| Compound | System | Theory | Remark | Quadrupole coupling C_Q of ²H [MHz] | Field-gradient asymmetry η |
|---|---|---|---|---|---|
| amorphous ternary oxide containing indium and gallium in a mole ratio of 1 to 1 | H atom (of a hydroxyl; nearest O at 0.970 and 2.28 Å; its O has In at 2.16 Å (which has 6 O), In at 2.19 Å (6 O), In at 2.40 Å (4 O)) at interstitial H (charge -1; as a hydroxyl; nearest metals In at 2.5 Å, In at 2.5 Å, In at 2.6 Å, In at 2.8 Å and Ga at 3.0 Å) | HSE06 on r2SCAN geometries | such values missed their lab check, which had only other elements; a learned potential made the glass; metals trap two of the electrons, and in HSE06 such forms are almost never as stable as charge +1; includes a lasting rearrangement of the glass | 0.292 | 0.01 |
| amorphous ternary oxide containing indium and zinc in a mole ratio of 1 to 2 | H atom (of a hydroxyl; nearest O at 0.967 and 2.26 Å; its O has In at 2.18 Å (which has 6 O), In at 2.19 Å (6 O)) at an O vacancy holding two H (charge +2; as one H on metal and a hydroxyl; the missing O was bonded to 2 In and 2 Zn; nearest metals Zn at 1.9 Å, In at 2.4 Å, Zn at 2.7 Å, In at 2.7 Å and Zn at 3.1 Å) | HSE06 on r2SCAN geometries | such values missed their lab check, which had only other elements; a learned potential made the glass | 0.298 | 0.06 |